uzonite (As4S5); G0W0@r2SCAN; theoretical smallest vertical QP gap minus fundamental QP gap (G₀W₀ without e–h interaction): 0.37 eV
Al1 Ga2 P3 (I-4m2, No. 119); G0W0@r2SCAN; theoretical smallest vertical QP gap minus fundamental QP gap (G₀W₀ without e–h interaction): 0.25 eV
As7 Cl20 Sb1 (P1, No. 1); G0W0@r2SCAN; theoretical smallest vertical QP gap minus fundamental QP gap (G₀W₀ without e–h interaction): 0.00 eV
As1 Cl5 (Pmmn, No. 59); G0W0@r2SCAN; theoretical smallest vertical QP gap minus fundamental QP gap (G₀W₀ without e–h interaction): 0.00 eV
O8 Pd1 Tc2 (P-4, No. 81); G0W0@r2SCAN; theoretical smallest vertical QP gap minus fundamental QP gap (G₀W₀ without e–h interaction): 0.00 eV
CsLiGa2S2Cl4 (P1); G0W0@r2SCAN; theoretical smallest vertical QP gap minus fundamental QP gap (G₀W₀ without e–h interaction): 0.09 eV
LaGaGeO5 (Pbam); G0W0@r2SCAN; theoretical smallest vertical QP gap minus fundamental QP gap (G₀W₀ without e–h interaction): 0.18 eV
Al1 Sb1 Te1 Zn1 (Pmn21, No. 31); G0W0@r2SCAN; theoretical smallest vertical QP gap minus fundamental QP gap (G₀W₀ without e–h interaction): 0.00 eV
Ga2 N4 Sn1 Zn1 (I-42m, No. 121); G0W0@r2SCAN; theoretical smallest vertical QP gap minus fundamental QP gap (G₀W₀ without e–h interaction): 0.00 eV
ordered Mg0.5Zn0.5AlSbTe (P21, No. 4); G0W0@r2SCAN; theoretical smallest vertical QP gap minus fundamental QP gap (G₀W₀ without e–h interaction): 0.00 eV
KMgHF2 (Pmma); G0W0@r2SCAN; theoretical smallest vertical QP gap minus fundamental QP gap (G₀W₀ without e–h interaction): 0.00 eV
(Se4)(SO3F)2 (C2/m); G0W0@r2SCAN; theoretical smallest vertical QP gap minus fundamental QP gap (G₀W₀ without e–h interaction): 0.00 eV
GeSiB5 (C2); G0W0@r2SCAN; theoretical smallest vertical QP gap minus fundamental QP gap (G₀W₀ without e–h interaction): 0.69 eV
C11H10BN2F3 (P1, No. 1); G0W0@r2SCAN; theoretical smallest vertical QP gap minus fundamental QP gap (G₀W₀ without e–h interaction): 0.00 eV
Be6 O8 Si1 (Cmc21, No. 36); G0W0@r2SCAN; theoretical smallest vertical QP gap minus fundamental QP gap (G₀W₀ without e–h interaction): 0.00 eV
HfO2 (C2/m); G0W0@r2SCAN; theoretical smallest vertical QP gap minus fundamental QP gap (G₀W₀ without e–h interaction): 0.00 eV